compound  symmetry  system  theory  remark  result
monoclinic hafnium(IV) oxide  P2₁/c  complex formed by Sr replacing Hf and Ti replacing Hf, most stable geometry for each charge state  HSE06  not checked against measurements  lowest eigenvalue of the elastic dipole tensor in charge state -2, with the Fermi level at the VBM (positive for lattice expansion) 6.5 eV; median eigenvalue of Pij for q = -2 and EF = Ev (positive = lattice expansion) 11.1 eV; maximum eigenvalue of the elastic dipole tensor Pij for q = -2 and EF = E_VBM (positive = expansive) 25.5 eV
c-boron nitride  -  complex formed by O replacing N and Si replacing B, most stable geometry for each charge state  r2SCAN  not checked against measurements  P_min (q = 0), lowest principal value of the elastic dipole tensor Pij (P > 0 for expansion) 4.3 eV; intermediate eigenvalue of the elastic dipole tensor in charge state 0 (positive for lattice expansion) 21.1 eV; maximum eigenvalue of the elastic dipole tensor Pij for q = 0 (positive = expansive) 41.8 eV
rutile germanium(IV) oxide  -  complex formed by As replacing Ge and N replacing O, most stable geometry for each charge state  HSE06  the supercell may bias an open shell's anisotropy; not checked against measurements  lowest eigenvalue of the elastic dipole tensor in charge state +1, with the Fermi level at the VBM (positive for lattice expansion) -2.0 eV; median eigenvalue of Pij for q = +1 and EF = Ev (positive = lattice expansion) 1.7 eV; maximum eigenvalue of the elastic dipole tensor Pij for q = +1 and EF = E_VBM (positive = expansive) 5.4 eV
4H-carborundum  -  complex formed by Be replacing Si and the F interstitial, most stable geometry for each charge state  HSE06  not checked against measurements  lowest eigenvalue of the elastic dipole tensor in charge state -1, with the Fermi level at the VBM (positive for lattice expansion) 1.1 eV; median eigenvalue of Pij for q = -1 and EF = Ev (positive = lattice expansion) 3.6 eV; maximum eigenvalue of the elastic dipole tensor Pij for q = -1 and EF = E_VBM (positive = expansive) 30.1 eV